Task: estimate the r2SCAN result for orthorhombic SrBi4Ta2O11Te (Pmc2_1, orthorhombic).
Answer: calculated density 8.91 g/cm^3, ΔE vs. competing phases 5 meV atom⁻¹ and E_coh per atom 5.34 eV/atom

Q: What does r2SCAN+rVV10 give for hexagonal CsCdBr3 (P6_3/mmc, hexagonal)?
A: The calculated density is 4.79 g/cm^3, the ΔE vs. competing phases is -19 meV atom⁻¹ and the E_coh per atom is 2.81 eV/atom.
As measured, it has a density of 4.77 g/cm³ (hexagonal).

Q: What does PBEsol give for trigonal Sc3As2Te (P-3m1, trigonal)?
A: The calculated density is 5.36 g/cm^3, the ΔE vs. competing phases is 27 meV atom⁻¹ and the DOS at the Fermi level is 0.27 per eV per atom.

Task: estimate the r2SCAN result for orthorhombic MgAlB6 (Cmce, orthorhombic).
Answer: calculated density 2.49 g/cm^3 and E_coh per atom 5.28 eV/atom

Task: estimate the r2SCAN+rVV10 result for tetragonal In4As3Se (I-42m, tetragonal).
Answer: calculated density 5.37 g/cm^3, ΔE vs. competing phases 104 meV atom⁻¹, E_coh per atom 3.14 eV/atom and DOS at the Fermi level 0.27 per eV per atom

Q: What does r2SCAN give for orthorhombic Sr2LaO3 (Immm, orthorhombic)?
A: The calculated density is 5.88 g/cm^3, the ΔE vs. competing phases is 78 meV atom⁻¹, the E_coh per atom is 5.62 eV/atom and the DOS at the Fermi level is 0.26 per eV per atom.

Q: What does r2SCAN+rVV10 give for monoclinic AsTe2 (C2, monoclinic)?
A: The calculated density is 6.30 g/cm^3 and the E_coh per atom is 2.67 eV/atom.

Task: estimate the r2SCAN result for monoclinic V5ReN3 (Cm, monoclinic).
Answer: calculated density 8.43 g/cm^3, ΔE vs. competing phases 174 meV atom⁻¹, E_coh per atom 5.92 eV/atom and DOS at the Fermi level 0.80 per eV per atom

Q: What does HSE06 give for tetragonal Cu2SiP2 (I-42d, tetragonal)?
A: The calculated density is 4.54 g/cm^3 and the ΔE vs. competing phases is 8 meV atom⁻¹.

Q: What does r2SCAN+U give for monoclinic Ti2Si2O7 (C2/m, monoclinic)?
A: The calculated density is 3.60 g/cm^3 and the ΔE vs. competing phases is 3 meV atom⁻¹.

Task: estimate the r2SCAN result for hexagonal LaIr3SiB (P-6m2, hexagonal).
Answer: calculated density 13.48 g/cm^3, ΔE vs. competing phases 98 meV atom⁻¹, E_coh per atom 6.82 eV/atom and DOS at the Fermi level 0.27 per eV per atom

Task: estimate the r2SCAN result for Ba3CaMg5Bi6 (Cm).
Answer: calculated density 5.79 g/cm^3, ΔE vs. competing phases 65 meV atom⁻¹ and E_coh per atom 2.83 eV/atom